formula, symmetry, case, method, specific surface energy [J/m²]
tetragonal Ba-Mg compound BaMg11, "I41/amd, No. 141", (310)-oriented surface, DFT (r2SCAN), 0.76
HfNb2C2, Immm, (011) surface, r2SCAN+rVV10, 2.89